Computed values

When the (001) facet of Cu2MnSn [Cmcm] (4.3 Å film) is calculated with PBEsol, the surface energy is 1.2 J/m^2. When the (11-20) facet of WC-type NbN (11.8 Å film) is calculated with PBE, the surface energy is 2.9 J/m^2. We ran PBE+D3(BJ) on the (11-20) facet of GaAl3PAs3 [R3m] (6.0 Å film) (remark: doubtful: it includes the strain energy of another functional's geometry) and found that its surface energy is 1.0 J/m^2. We ran PET-OMat-S (machine-learned potential) on the (11-20) surface of Al3As2Sb [P3m1] (10.3 Å film) and found that its surface energy is 0.6 J/m^2.